Simulation summary

Crystal	Case	Method	Remark	Gibbs energy rise at 25 °C (between the two points that set ωB97M-V's barrier) [kJ/mol]
the aqueous cleavage of the Sc-N bond of ScCl2(H2O)-NHSc(OH)2(H2O) (a cluster model of ScN) by acid hydrolysis with H3O⁺	3 further explicit waters, etchant at 1 mol/L, hydrolysis	B3LYP-D4/C-PCM	this method missed its lab check; the metal has fewer neighbors than in many solids, so may react far more easily than its film; the metal may hold too few waters; ωB97M-V's barriers on metals are below measured ones; forms with a further bridge, which can be much lower, were left out	62.1
cleavage by OH⁻ with N(CH$_3$)$_4$⁺ of the Si–N bond of Si(OSiH$_3$)$_2$(NH$_2$)–NHSiH$_3$, a silicon oxynitride cluster, in aqueous medium	3 extra explicit H2O, [preassociated etchant] = 1 M, associative mechanism	B3LYP-D4/C-PCM	this method missed its lab check; probably overstates the barrier, as another protonated group would leave first; ωB97M-V's Si-N barriers are far below those from measured etch rates	51.8
H$_3$PO$_4$-induced Si–C bond scission in Si(OH)F$_2$–CH$_3$ (low-k OSG cluster model) in water	3 extra explicit H2O, [etchant] = 1 M, associative pathway	B3LYP-D4/C-PCM	this method missed its lab check	170.7
aqueous oxidation of the Si-As bond of SiH2(OH)-AsH2 (a cluster model of arsenic-doped silicon) by ClO⁻	+3 explicit H2O, 1 M etchant, 1-step oxidation	B3LYP-D4/C-PCM	this method missed its lab check; only the oxidant's O transfer was searched, and its Cl transfer may be much faster	46.1